Simulation summary

Li2SiAs2 [No. 43]
functional: r2SCAN
ΔH_f: -0.50 eV atom⁻¹